Calculated properties

At the rev-vdW-DF2 level, Nb2O5 (space group Pbam) shows an energy of formation of -2.8 eV per atom. In experiments on Nb2O5 (phase not stated), the formation enthalpy is -1900 kJ/mol, or -2.813 eV/atom (298 K).
At the r²SCAN level, V3Mn4Co (space group Im-3m) shows a bulk modulus of 122 GPa.